Calculations on Hf₂Ta₃C₅ (hafnium tantalum carbide) (R3̄m) ((0001)-plane biaxial strain: -1%) with SevenNet-l3i5 (machine-learned potential) yield an E_strained − E_unstrained of 3.706 meV per atom and a direction-averaged in-plane stress σ_ip (positive for tension) of -5.113 GPa.